When TaV5Mo4 (P4/mmm) is calculated with r2SCAN meta-GGA, the enthalpy of formation is -0.10 eV/atom.